Simulation summary

* α-cristobalite SiO2(101) with 2.4 OSiMe3 and 2.4 OH per nm², recoil ejection of Si(CH3)3 from the surface, kick along the outward normal to the group Si(CH3)3 as a whole, which has 1 Si-O bond to the surface and whose Si lies 2.25 Å below the highest atom, 1.63 nm² cell at 0 K, one trajectory after a recoil of 9.128 eV: r2SCAN molecular dynamics instantaneous restoring force experienced by the Si(CH3)3 moiety at time 122.8 fs 0.18 eV/Å, instantaneous restoring force experienced by the Si(CH3)3 moiety at time 148.3 fs 0.07 eV/Å